Simulation summary

- the aqueous cleavage of the Si-H bond of Si(GeH3)2(SiH3)-H (a cluster model of SiGe) by water, 3 further explicit waters, in pure water, associative path: PBE0-D3(BJ)/SMD//B3LYP-D4 (remark: this method missed its lab check; in ωB97M-V/SMD it lies below a neighboring minimum, so is no barrier from that side) free energy of TS1 with respect to the isolated reactants at 25 °C (Si–O formation with 2 H transfers) 107.4 kJ mol⁻¹
- aqueous cleavage of the Si-O bond of SiH-O at a corner of the cage Si4O6, whose other corners bear H (a cluster model of hydrogen silsesquioxane) by water, 3 additional explicit water molecules, pure water, associative mechanism: ωB97M-V/C-PCM//B3LYP-D4 (remark: this method missed its lab check; no saddle was found, so a constrained structure stands in for it) activation free energy from the separated reactants to the first transition state (Si–O bond formation) at 25 °C 38.7 kJ mol⁻¹
- Si-O scission by F⁻ (aqueous, HSQ cluster model SiH3-OSiH3), 3 added explicit waters, c(etchant) = 1 mol/L, along the associative path: r²SCAN-D4/SMD//B3LYP-D4 (remark: this method missed its lab check; no saddle was found, so a constrained structure stands in for it) activation free energy from the separated reactants to the first transition state (Si–F bond formation) at 25 °C 55.7 kJ mol⁻¹, free energy of the second transition state (Si–O bond breaking) relative to the isolated reactants at 25 °C 61.4 kJ mol⁻¹
- the aqueous cleavage of the Ge-O bond of Ge(OH)F2-OGe(OH)3 (a cluster model of GeO2) by OH⁻, 3 further explicit waters, etchant at 1 mol/L, associative path: ωB97M-V/C-PCM//B3LYP-D4 (remark: this method missed its lab check; in ωB97M-V/SMD it lies below a neighboring minimum, so is no barrier from that side) activation free energy from the separated reactants to the first transition state (Ge–O bond formation) at 25 °C -38.3 kJ mol⁻¹, ΔG of TS2 vs. separated reactants (H transfer, 25 °C) -29.2 kJ mol⁻¹, Gibbs free energy change at 25 °C from the separated reactants to the third transition state (2 H transfers) -43.3 kJ mol⁻¹
- aqueous cleavage of the Si-O bond of SiF2-O in the ring SiF2O(SiH2O) (a cluster model of strained SiO2) by F⁻, 3 added explicit waters, c(etchant) = 1 mol/L, along the associative path: ωB97M-V/SMD//B3LYP-D4 (remark: this method missed its lab check; no saddle was found, so a constrained structure stands in for it; in ωB97M-V/SMD it lies below a neighboring minimum, so is no barrier from that side) activation free energy from the separated reactants to the first transition state (Si–F bond formation) at 25 °C 33.8 kJ mol⁻¹
- the aqueous oxidation of the Si-Si bond of SiHF-Si on an edge of a ten-atom cage cut from silicon and capped with H, as on a (100) face (a cluster model of silicon) by H2O2, 3 further explicit waters, etchant at 1 mol/L, multistep oxidation: ωB97M-V/C-PCM//B3LYP-D4 (remark: this method missed its lab check; in ωB97M-V/SMD it lies below a neighboring minimum, so is no barrier from that side) Gibbs free energy of the first transition state (Si-O bond formation and H transfer) relative to the separated reactants at 25 °C 45.1 kJ mol⁻¹
- Si-Si bond cleavage in Si(SiH3)2F-SiH3 (a cluster model of silicon) by HF in aqueous solution, 3 added explicit waters, c(etchant) = 1 mol/L, along the associative path: r²SCAN-D4/SMD//B3LYP-D4 (remark: this method missed its lab check; in ωB97M-V/SMD it lies below a neighboring minimum, so is no barrier from that side) Gibbs free energy of the first transition state (Si-F bond formation and H transfer) relative to the separated reactants at 25 °C 27.5 kJ mol⁻¹
- the aqueous cleavage of the Ge-Ge bond of Ge(GeH3)(OH)2-GeH3 (a cluster model of germanium) by NH2O⁻, 3 further explicit waters, etchant at 1 mol/L, associative path: LC-ωPBE-D3(BJ)/SMD//B3LYP-D4 (remark: this method missed its lab check; no saddle was found, so a constrained structure stands in for it) activation free energy from the separated reactants to the first transition state (Ge–O bond formation) at 25 °C 19.5 kJ mol⁻¹
- breaking of the Si–H bond in SiHF2-H by aqueous OH⁻, 3 added explicit waters, c(etchant) = 1 mol/L, along the associative path: LC-ωPBE-D3(BJ)/SMD//B3LYP-D4 (remark: this method missed its lab check; no saddle was found, so a constrained structure stands in for it) Gibbs free energy of the first transition state (Si-O bond formation and H transfer) relative to the separated reactants at 25 °C 34.0 kJ mol⁻¹, G_rel of TS3 (Si–O formation + H transfer, 25 °C, zero at isolated reactants) 18.7 kJ mol⁻¹
- the aqueous cleavage of the Si-Si bond of SiH(OSiH3)(SiH3)-SiH3 (a cluster model of silicon's native oxide) by OH⁻, 3 further explicit waters, etchant at 1 mol/L, associative path: r²SCAN-D4/SMD//B3LYP-D4 (remark: this method missed its lab check; in ωB97M-V/SMD it lies below a neighboring minimum, so is no barrier from that side) Gibbs free energy of the first transition state (Si-O bond formation and H transfer) relative to the separated reactants at 25 °C 30.5 kJ mol⁻¹
- aqueous-phase silicon–nitrogen bond cleavage by HF with participation of H3O⁺ in hydrogen-rich nitride or polysilazane modeled as the SiH2(NH2)–NHSiH3 cluster, 3 extra explicit H2O, [preassociated etchant] = 1 M, associative mechanism: LC-ωPBE-D3(BJ)/SMD//B3LYP-D4 (remark: this method missed its lab check; no saddle was found, so a constrained structure stands in for it) activation free energy from the separated reactants to the first transition state (Si–O bond formation) at 25 °C -11.7 kJ mol⁻¹, relative Gibbs energy of transition state 5 (Si–N scission, 25 °C, separated reactants = 0) -66.6 kJ mol⁻¹
- cleavage of the Si–O bond by H3PO4 in water for the Si(OSiH3)(OH)2-OSiH3 cluster model of SiO2, 3 added explicit waters, c(etchant) = 1 mol/L, along the associative path: LC-ωPBE-D3(BJ)/SMD//B3LYP-D4 (remark: this method missed its lab check; in ωB97M-V/SMD it lies below a neighboring minimum, so is no barrier from that side) Gibbs free energy of the first transition state (Si-O bond formation and H transfer) relative to the separated reactants at 25 °C 56.4 kJ mol⁻¹, Gibbs free energy change from the isolated reactants to transition state 3 (silicon–oxygen bond scission) at 25 °C 55.9 kJ mol⁻¹
- Ge–O bond cleavage in GeH3-OH by F⁻ in aqueous solution, 3 added explicit waters, c(etchant) = 1 mol/L, along the associative path: LC-ωPBE-D3(BJ)/SMD//B3LYP-D4 (remark: this method missed its lab check; no saddle was found, so a constrained structure stands in for it) activation free energy from the separated reactants to the first transition state (Ge–F bond formation) at 25 °C 50.0 kJ mol⁻¹, G_rel of transition state 2 (H transfer and Ge–O bond rupture, 25 °C, zero at the isolated reactants) 87.5 kJ mol⁻¹
- the aqueous cleavage of the Si-O bond of Si(OH)F2-OSiH3 (a cluster model of SiO2) by F⁻, 3 further explicit waters, etchant at 1 mol/L, associative path: LC-ωPBE-D3(BJ)/SMD//B3LYP-D4 (remark: this method missed its lab check; no saddle was found, so a constrained structure stands in for it) activation free energy from the separated reactants to the first transition state (Si–F bond formation) at 25 °C 37.2 kJ mol⁻¹
- cleavage of the Si–H bond in the SiGe cluster model Si(GeH3)(SiH3)2–H by HF in aqueous solution, 3 added explicit waters, c(etchant) = 1 mol/L, along the associative path: PBE0-D3(BJ)/SMD//B3LYP-D4 (remark: this method missed its lab check; in ωB97M-V/SMD it lies below a neighboring minimum, so is no barrier from that side) free energy of TS1 with respect to the isolated reactants at 25 °C (Si–F formation with 2 H transfers) 77.5 kJ mol⁻¹
- cleavage of the Ga–N bond by HCl in water for the Ga(OH)2(H2O)-NHGa(OH)2(H2O) cluster model of GaN, pathway with the new ligand coordinating to the metal first, 3 additional explicit waters, preformed etchant complex at 1 mol/L: r²SCAN-D4/SMD//B3LYP-D4 (remark: this method missed its lab check; no saddle was found, so a constrained structure stands in for it; includes the metal's uptake of water; the metal may hold too few waters; forms with a further bridge, which can be much lower, were left out) activation free energy from the separated reactants to the first transition state (Ga–Cl bond formation) at 25 °C -22.5 kJ mol⁻¹